Calculated properties

Crystal, System, Method, Remark, Result
"amorphous Si3N4, surface groups: 4.3 NH2/nm² + 4.3 NH/nm²", "reaction [C2H3O2]* + MoO2(acac)2 → acac* + [C2H3O2]MoO2(acac) (MoO2(acac)2 = bis(acetylacetonato)dioxomolybdenum) at a full inhibitor layer of acetic acid (bound by AcOH + NH2* → C2H3O2* + NH3; 4.3 per nm²), less one molecule per cell,, supercell area of 1.16 nm²", optB88-vdW//r2SCAN+rVV10, not checked against measurements; its edge-sharing tetrahedra may be unusually reactive; one patch of a glass that a learned potential made; the slab has a lower form, reaction energy (from the separated reactants to the separated products) 0.53 eV
surface dissociation step TiCl3* + * → TiCl2* + Cl* on N/Ti-terminated TiN(100), -, r2SCAN+rVV10//rev-vdW-DF2, this method puts whole depositions too far uphill, reaction energy (each species adsorbed separately) 0.53 eV
the reaction Al(N(CH3)2)3Cl* → Al(N(CH3)2)2Cl* + N(CH3)2* on Al-terminated γ-TiAl(110), -, RPBE//rev-vdW-DF2, this method puts whole depositions too far uphill, reaction energy (each species adsorbed separately) -0.68 eV
dissociation of adsorbed CCHCCHO into adsorbed CCHCCO and H on Ru(10-11), -, rev-vdW-DF2, not checked against measurements, reaction energy (each species adsorbed separately) -0.08 eV
SiClOC(CH3)(CHC(CH3)(O))* → SiOC(CH3)(CHC(CH3)(O))* + Cl* on Ni/Si-terminated NiSi(111), -, rev-vdW-DF2, not checked against measurements; the surface itself rearranges, reaction energy (each species adsorbed separately) -0.27 eV
otherwise H-terminated Si(001)-(2×1), "reaction SiH2CH3* + H* → SiH2* + CH4(g) (elimination from an adsorbed fragment; the group's CH3 leaves with the other site's H) at the two atoms of one dimer (Si-SiH2CH3 and Si-H), surface supercell of 2.36 nm²", RPBE//r2SCAN+rVV10, not checked against measurements, "reaction energy (to the separated products, at the best site found) 0.82 eV"
reaction Co(cyclo[CCHCHCHCH])(Cp)* → Co(Cp)* + cyclo[CCHCHCHCH]* on Co(0001), -, rev-vdW-DF2, this method puts whole depositions too far uphill, reaction energy (each species adsorbed separately) 0.67 eV
the reaction CH3C(C)CH2* → CH3C(C)CH* + H* on Al/Co-terminated CoAl(110), -, optB88-vdW//rev-vdW-DF2, not checked against measurements, reaction energy (each species adsorbed separately) -0.03 eV
bare W(110), "reaction MoO2Cl2 → MoO2Cl* + Cl* at a full inhibitor layer of dichlorodimethylsilane (bound by SiMe2Cl2 → SiC2H6* + 2 Cl*; 2.0 per nm²), less one molecule per cell,, 1.48 nm² cell", r2SCAN+rVV10, not checked against measurements, reaction energy (from the separated reactants to the adsorbed products) -4.54 eV
the reaction C2* → 2 C* on Rh(211), -, optB88-vdW//rev-vdW-DF2, not checked against measurements, reaction energy (each species adsorbed separately) -0.42 eV
clean Mo(110) surface, "reaction MoCl5 → MoCl4* + Cl* at a full inhibitor layer of butyl(dimethylamino)dimethylsilane (bound by SiMe2(nBu)(NMe2) → SiC8H20N* + ½ H2; 2.0 per nm²), less one molecule per cell,, supercell area of 1.54 nm²", rev-vdW-DF2//r2SCAN+rVV10, not checked against measurements; other bonds change too, reaction energy (from the separated reactants to the adsorbed products) -7.19 eV
the reaction (CH3)2NNH2* → CH3N(CH2)NH2* + H* on Ir(111), -, RPBE//rev-vdW-DF2, not checked against measurements, reaction energy (each species adsorbed separately) -0.29 eV
dissociation of adsorbed SiClF2 into adsorbed SiClF and an adsorbed F atom on Si-terminated MnP-type RhSi(011) (axes b < a < c), -, rev-vdW-DF2, not checked against measurements, reaction energy (each species adsorbed separately) -0.35 eV
the reaction HCHO* → CH2* + O* on Si-terminated tetragonal MoSi2(112), -, rev-vdW-DF2, not checked against measurements, reaction energy (each species adsorbed separately) -0.84 eV
a-SiO2 with an OH site density of 4.1 sites/nm², "reaction OH* + BuNH2 → C4H10N* + H2O (BuNH2 = butylamine), supercell area of 1.45 nm²", r2SCAN+rVV10, not checked against measurements; one patch of a glass that a learned potential made; the slab has a lower form, "reaction energy (from the separated reactants to the separated products) 0.26 eV; reaction energy (from the separated reactants to the separated products, with the surface annealed) 0.15 eV"
"H-covered Si0.5Ge0.5(100) surface (2×1, 1 H on each dimer atom)", "etch step (*Ge)(*Si)SiH2 + H(g) → (*Ge)SiH3 + *Si• (H• breaking the Si-Si back bond; once the site has reacted with 1 H2), at a site with one Si that starts bonded to H at 1.49, H at 1.49, Si at 2.35 and Ge at 2.39 Å, whose 2.35 Å bond breaks, 1.22 nm² cell", RPBE//r2SCAN+rVV10, not checked against measurements; one random arrangement of the alloy, reaction energy (from the separated reactants to the product) -1.02 eV
scission of SiClI3* into SiI3* and Cl* on the (100) face of the δ phase of Ni2Si terminated by Ni (axes b < a < c), -, RPBE//rev-vdW-DF2, not checked against measurements, reaction energy (each species adsorbed separately) -1.27 eV
a-Ta2O5 with an OH site density of 4.7 sites/nm², "reaction O-H* + HfCpCl3 → O-HfCl3* + CpH (HfCpCl3 = trichloro(cyclopentadienyl)hafnium), supercell area of 1.27 nm²", optB88-vdW//r2SCAN+rVV10, not checked against measurements; one patch of a glass that a learned potential made; other bonds change too; the slab has a lower form, reaction energy (from the separated reactants to the adsorbed products) -1.35 eV; reaction energy (from the separated reactants to the separated products) -0.77 eV; desorption energy of the gaseous product 0.58 eV
SiH3Cl* dissociation to SiH3* and Cl* on C54-phase TiSi2(131) with mixed Si/Ti termination (indexed with a < b < c), -, optB88-vdW//rev-vdW-DF2, not checked against measurements, reaction energy (each species adsorbed separately) -1.12 eV
reaction Ni(EtCp)2* → Ni(cyclo[C(CHCH3)CHCHCHCH])(EtCp)* + H* on Al/Ni-terminated NiAl(110), -, r2SCAN+rVV10//rev-vdW-DF2, this method puts whole depositions too far uphill, reaction energy (each species adsorbed separately) -0.43 eV
dissociation of adsorbed CCCHCHCHO into adsorbed CHCHCHCC and O on Cu(111), -, optB88-vdW//rev-vdW-DF2, not checked against measurements, reaction energy (each species adsorbed separately) 0.66 eV
a-InGaZnO4 with an OH site density of 6.9 sites/nm², "reaction Ru(tmm)(CO)3 → Ru(tmm)(CO)2* + CO (Ru(tmm)(CO)3 = tricarbonyl(trimethylenemethane)ruthenium) at a full inhibitor layer of (dimethylamino)trimethylsilane (bound by SiMe3(NMe2) + H* → SiC3H9* + C2H7N; 3.4 per nm²), less one molecule per cell,, supercell area of 1.16 nm²", optB88-vdW//r2SCAN+rVV10, not checked against measurements; one patch of a glass that a learned potential made; the slab has a lower form, reaction energy (from the separated reactants to the adsorbed products) 1.44 eV; reaction energy (from the separated reactants to the separated products) 1.40 eV
"Mo native oxide, modeled as a-MoO3 with 4.1 OH/nm²", "reaction O-H* + Hf(NMe2)4 → O-Hf(NMe2)3* + HNMe2 (Hf(NMe2)4 = tetrakis(dimethylamido)hafnium), supercell area of 1.46 nm²", optB88-vdW//r2SCAN+rVV10, not checked against measurements; a structure isn't fully relaxed; its electronic state is in doubt; one patch of a glass that a learned potential made; the path was followed in a higher electronic state, reaction energy (from the separated reactants to the adsorbed products) -3.23 eV; desorption energy of the gaseous product 1.42 eV
Nb(CH3)3Cl2* + SiCl3* → Nb(CH3)3Cl* + SiCl4* step on the (10-12) surface of NbSi2 with Si termination, -, rev-vdW-DF2, this method puts whole depositions too far uphill, reaction energy (each species adsorbed separately) 0.58 eV